Computed values

Formula	expt.	Theory	Heat of formation [eV per atom]
simple cubic As	As (yellow): formation enthalpy 14.6 kJ/mol (298 K)	DFT (r2SCAN)	0.16